Zr6CN2 (space group P-31m, trigonal), (10-10) surface plane, 19.6 Å film / HSE06 / calculated E_gap: 0.00 eV
VPd2Zn (space group P4/mmm, tetragonal), (110) surface plane, 3.9 Å film / HSE06 / calculated E_gap: 0.00 eV
Pd4Cu5 (space group Immm, orthorhombic), (010) surface plane, 8.0 Å film / LDA / calculated E_gap: 0.00 eV
AuSnSb2 (space group Cmmm), (100) surface, 5.9 Å film / PBEsol / calculated E_gap: 0.00 eV
TiV6Mn2 (space group C2/m, monoclinic), (100) surface plane, 17.6 Å film / HSE06 / calculated E_gap: 0.00 eV
B2 LiTl, (110) surface plane, 12.1 Å film / r2SCAN / calculated E_gap: 0.00 eV
Fr3CsH4O4 (space group P1, triclinic) / HSE06 / calculated E_gap: 4.48 eV
SrO3 (space group Aea2, orthorhombic) / sX-LDA / calculated E_gap: 4.55 eV
Ag2SnSSe2 (space group Cmc2_1, orthorhombic), (010) surface plane, 3.6 Å film / LDA / calculated E_gap: 1.10 eV
CoCuAl2 (space group Cmme, orthorhombic) / HSE06 / calculated E_gap: 0.00 eV
Li3Hg2In3Se6S2 (space group P1, triclinic) / HSE06 / calculated E_gap: 1.87 eV
SrLaIr2Ga2 (space group P-3m1, trigonal) / HSEsol / calculated E_gap: 0.00 eV
Ba3Sr3Ir3AlGa2 (space group Cm) / HSE06 / calculated E_gap: 0.00 eV
AcFBrI (space group R3m, rhombohedral), two-dimensional crystal, 3 layers / HSEsol / calculated E_gap: 4.31 eV
Cs5HBr4 (space group I4/mmm, tetragonal), (100) surface plane, 10.1 Å film / HSE06 / calculated E_gap: 3.24 eV
Ir3PtAl4 (space group P4/mmm), (110) surface, 6.2 Å film / PBEsol / calculated E_gap: 0.00 eV